Simulation summary

Calculations on a free-standing 2D crystal of rhombohedral InS (space group R-3m) (thickness of 2 layers) with r2SCAN+D3(BJ) yield an electron affinity of 4.6 eV. Calculations on neutral interstitial C in rhombohedral CuPd (space group R-3m) (in the palladium-rich limit, using a cell of 32 atoms) with r2SCAN+rVV10 (remark: doubtful) yield a formation energy of 1.7 eV. With r2SCAN meta-GGA, we obtain for hexagonal Ni3HfGe2(10-10) surface (space group P63/mmc) (10.5 Å thick layer) a density of states within about 0.2 eV of the Fermi level of 0.563 states/eV per atom. Calculations on Hf4Ir3RhAs4 (space group P-43m) with HSE06 hybrid DFT yield a computed band gap of 0.5 eV. Calculations on the (110) surface of K2SnBr4 (space group C2/m) (8.1 Å film) with mBEEF yield an electron affinity of 2.8 eV. Calculations on orthorhombic Sc3As2S(010) surface (space group Immm) (10.7 Å thick layer) with DFT-LDA (remark: doubtful: it includes the strain energy of another functional's geometry) yield a surface energy of 0.8 J/m². Calculations on tetragonal Ni4HfMg3 (space group P4/mmm) with GAM yield a density of states within about 0.2 eV of the Fermi level of 0.682 states/eV per atom. With optB88-vdW, we obtain for a neutral Pd vacancy (site 2 of 2) in tetragonal ZnPd6Zr (space group P4/mmm) (32-site supercell, all Δμ = 0 relative to the elemental phases) (remark: doubtful: it includes the strain energy of another functional's geometry) a formation energy of 1.5 eV. With r2SCAN meta-GGA, we obtain for tetragonal GaMnCu2Se4 (space group I-42m) a density of states within about 0.4 eV of the Fermi level of 0.354 states/eV per atom, a spin polarisation near the Fermi level of 65.05 % and a largest spin moment on one atom of 4.121 μB. Calculations on the (100) surface of Hg3Zn2Te5 (space group I-4m2) (6.7 Å film) with MACE-MPA-0 (machine-learned potential) yield a surface energy of 0.1 J/m². Calculations on a Ni dopant on a Ge site (site 2 of 2) in CrSi2-type TaGe2 (Ni doping level: 5.56%) with r2SCAN meta-GGA yield a density of states within about 0.4 eV of the Fermi level of 0.320 states/eV per atom. With r2SCAN meta-GGA, we obtain for monoclinic InPt2Sr2(010) surface (space group C2/c) (5.9 Å thick layer) a work function of 2.9 eV.